First-principles data

DFT (r2SCAN) run on C_Ga near the interface of the SiO2-capped polar faces of GaN, 3.7 Å deep in GaN, interface 1, Ga-face (0001) GaN/SiO2 (remark: one site in one model; one charge is only metastable; the same calculation in HSE06 missed its lab check) finished: transition level above valence band of GaN (+2/+1) = -0.14 eV, transition level above valence band of GaN (0/-1) = 2.57 eV
DFT (r2SCAN) run on near-interface V_N, Si3N4 on the polar faces of GaN, 3.9 Å deep in GaN, interface 1, Ga-face (0001) GaN/Si3N4 (remark: one site in one model; one charge is only metastable; the same calculation in HSE06 missed its lab check) finished: transition level above valence band of GaN (+3/+2) = -0.06 eV, transition level above valence band of GaN (+3/+1) = -0.08 eV, transition level above valence band of GaN (+2/+1) = -0.09 eV, transition level above valence band of GaN (0/-1) = 2.51 eV